Crystal, Case, Theory, Remark, Transition level above valence band of InAs (+1/-1) [eV], Transition level below conduction band of InAs (+1/-1) [eV], Transition level above valence band of amorphous Al2O3 (+1/-1) [eV], Transition level below conduction band of amorphous Al2O3 (+1/-1) [eV]
interstitial H near the interface of Al2O3 on In-terminated InAs(001), "1.0 Å into the InAs from interface 2, the lower cation-terminated (001) face of InAs against Al2O3, bonded to 1 O at charge +1, bonded to 1 In at charge -1", hybrid DFT (HSE06), one site in one model; one charge is only metastable; not converged with the cell's size; its depth differs with its charge; this method missed its lab check, 1.46, -1.21, 3.28, 2.15